{"compound": "O vacancy with 2 La in place of 2 Hf beside it near the interface of orthorhombic HfO2(100) on amorphous SiO2", "system": "d = 0.3 Å from interface 1, in the o-HfO2 region", "method": "DFT-r2SCAN", "remark": "one site in one model; the same calculation in HSE06 missed its lab check", "defect charge transition energy (0/-2) above the valence band edge of orthorhombic HfO2 [eV]": 3.98}